Ta<sub>2</sub>MgK<sub>2</sub>O<sub>7</sub> (R-3m, #166) / DFT (r2SCAN) / vertical energy spacing from the valence band edge to the next band below: 0.31 eV / closest approach in energy of the next band to the lowest conduction band in the vicinity of the CBM: 1.38 eV / closest approach in energy of the top valence band to the next lower band around the VBM: 0.14 eV
InNiMg<sub>3</sub>La (Cmcm, #63) / DFT (r2SCAN) / net magnetic moment μ: 0.00 Bohr magnetons per atom